Calculated properties

Al5P3NSb in R3m by SevenNet-0 (machine-learned potential) → modulus of rigidity (Hill average) 23.91 GPa, VRH-averaged elastic modulus E 65.46 GPa, C11 105.6 GPa, C12 65.92 GPa, C13 65.24 GPa, C33 158.0 GPa
Ba3In2As4 in C2/m by PET-MAD-S 1.6 (machine-learned potential) → modulus of rigidity (Hill average) 17.75 GPa, VRH-averaged elastic modulus E 45.56 GPa, Voigt-Reuss-Hill Poisson ratio ν_VRH 0.283, longitudinal acoustic velocity (polycrystalline average) 3.273 km s⁻¹, aggregate shear-wave velocity V_S 1.799 km s⁻¹, Debye temperature from elastic constants 188.7 K